Calculated properties

Compound & System & Theory & Remark & Result \\
\hline
wurtzite CoO(0001) with 5.7 bridging OH per nm² (a model of cobalt's native oxide) & reaction C6H11* + H2O → C6H12O + H* at a full inhibitor layer of 3-hexyne (bound by hexyne + H* → C6H11*; 2.8 per nm²), 1.40 nm² cell & r²SCAN+rVV10 & - & length of the new H-O bond in the product (shorter of two) 0.96 Å; length of the new H-O bond in the product (longer of two) 0.96 Å \\
TiN(111) capped by 1 ML O in the next-layer N positions, with one in three O bearing H & reaction Ru(cymene)(chd) → C16H21Ru* + H* (by C-H scission; Ru(cymene)(chd) = (1,3-cyclohexadiene)(p-cymene)ruthenium), slab cell with a surface area of 0.93 nm² & r²SCAN+rVV10 & - & H-O distance of the bond formed in the reaction, in the product geometry 0.96 Å; C-O distance of the bond formed in the reaction, in the product geometry 1.38 Å \\
amorphous HfO2 carrying chemisorbed O-Ru(C6H6)(chd·H)* (from Ru(C6H6)(chd) + O-H*, H added to chd), 6.7 OH per nm² & reaction Ru(C6H6)(chd·H)* + H2 → RuH(C6H6)(chd·H)* + H* (with that H on an atom that held the fragment), slab cell with a surface area of 1.19 nm² & r²SCAN+rVV10 & one patch of a glass that a learned potential made & H-O distance of the bond formed in the reaction, in the product geometry 0.97 Å; Ru-H distance of the bond formed in the reaction, in the product geometry 1.63 Å \\
disordered RuO2 layer on Ru(0001), with 3.8 OH per nm² (a model of ruthenium's native oxide), carrying the product of O-H* + RuO4 → O-RuO3(OH)* & reaction RuO3(OH)* + H2 → RuHO2(OH)2*, slab cell with a surface area of 1.57 nm² & r²SCAN+rVV10 & its electronic state is in doubt; one patch of a glass that a learned potential made; the reference surface relaxed to a lower form; the surface rearranged as it relaxed & H-O distance of the bond formed in the reaction, in the product geometry 0.97 Å; Ru-H distance of the bond formed in the reaction, in the product geometry 1.59 Å \\
bare (110) face of tungsten & reaction C3H7O* → C3H6 + OH* at a full inhibitor layer of isopropanol (bound by iPrOH → C3H7O* + ½ H2; 4.0 per nm²), slab cell with a surface area of 1.48 nm² & r²SCAN+rVV10 & - & H-O distance of the bond formed in the reaction, in the product geometry 0.96 Å \\
La2O3(0001) (hexagonal, hydroxylated, 10.0 OH/nm²) & reaction O-H* + MoO2Cl2 → O-MoOCl2(OH)*, slab cell with a surface area of 1.20 nm² & r²SCAN+rVV10 & other bonds change too; the slab has a lower form; the surface has many forms, and lower ones may exist & H-O distance of the bond formed in the reaction, in the product geometry 0.97 Å; Mo-O distance of the bond formed in the reaction, in the product geometry 1.80 Å \\
β-Si3N4(0001) with 6.0 OH and 6.0 NH per nm², carrying the product of O-H* + Ru(dmpd)2 → O-Ru(dmpd)* + Hdmpd & reaction Ru(dmpd)* + H2 → RuH(dmpd)* + H* (with that H on an atom that held the fragment), slab cell with a surface area of 1.50 nm² & r²SCAN+rVV10 & the precursor's own reaction is doubtful; the slab has a lower form & H-O distance of the bond formed in the reaction, in the product geometry 0.99 Å; Ru-H distance of the bond formed in the reaction, in the product geometry 1.66 Å \\
amorphous TiO2 with 4.1 OH per nm², carrying the product of O-H* + Ru(C6H6)(chd) → O-Ru(C6H6)(chd·H)* & reaction Ru(C6H6)(chd·H)* + H2 → RuH(C6H6)(chd·H)* + H* (with that H on an atom that held the fragment), 1.46 nm² cell & r²SCAN+rVV10 & a product has no bond to the surface, and might desorb; one patch of a glass that a learned potential made; other bonds change too & H-O distance of the bond formed in the reaction, in the product geometry 0.99 Å; Ru-H distance of the bond formed in the reaction, in the product geometry 1.60 Å \\
amorphous WO3 with 4.1 OH per nm² (a model of tungsten's native oxide) & reaction C2H5O* + H2O → EtOH + OH* at a full inhibitor layer of ethanol (bound by EtOH + OH* → C2H5O* + H2O; 3.4 per nm²), 1.46 nm² cell & r²SCAN+rVV10 & one patch of a glass that a learned potential made & H-O distance of the bond formed in the reaction, in the product geometry 0.99 Å; O-W distance of the bond formed in the reaction, in the product geometry 1.87 Å \\
hydroxylated monoclinic ZrO2(-111), with 4.5 bridging OH per nm², carrying the product of O-H* + Mo(MeCp)(CO)2(NO) → O-Mo(CO)2(NO)* + MeCpH & reaction Mo(CO)2(NO)* + H2 → MoH(CO)2(NO)* + H* (with that H on an atom that held the fragment), slab cell with a surface area of 1.33 nm² & r²SCAN+rVV10 & the reference surface relaxed to a lower form & H-O distance of the bond formed in the reaction, in the product geometry 0.96 Å; Mo-H distance of the bond formed in the reaction, in the product geometry 1.89 Å \\
methylated amorphous SiO2 (a model of SiOCH), with 2.8 Si-CH3 and 1.4 OH per nm², carrying the product of O-H* + MoCp2H2 → O-MoH2(C5H5)* + CpH & reaction MoH2(C5H5)* + H2 → MoH3(C5H5)* + H* (with that H on an atom that held the fragment), slab cell with a surface area of 1.45 nm² & r²SCAN+rVV10 & one patch of a glass that a learned potential made; the slab may have a lower form & H-O distance of the bond formed in the reaction, in the product geometry 0.96 Å; Mo-H distance of the bond formed in the reaction, in the product geometry 1.75 Å \\
amorphous MoO3 with 4.1 OH per nm² (a model of molybdenum's native oxide), carrying the product of Mo(cht)(CO)3 → Mo(cht)(CO)2* + CO & reaction Mo(cht)(CO)2* + H2 → MoH(cht)(CO)2* + H* (with that H on an atom that held the fragment), slab cell with a surface area of 1.46 nm² & r²SCAN+rVV10 & one patch of a glass that a learned potential made; the precursor's own reaction is doubtful; the reference surface relaxed to a lower form; the surface rearranged as it relaxed & H-O distance of the bond formed in the reaction, in the product geometry 0.97 Å; Mo-H distance of the bond formed in the reaction, in the product geometry 1.73 Å \\
(2×1)-O/Mo(110) with 1/2 ML of O at 3-fold sites & reaction Ru(EtCp)2 → C14H17Ru* + H* (by C-H scission, with the H going to the surface's O; Ru(EtCp)2 = bis(ethylcyclopentadienyl)ruthenium), slab cell with a surface area of 1.12 nm² & r²SCAN+rVV10 & - & H-O distance of the bond formed in the reaction, in the product geometry 1.01 Å \\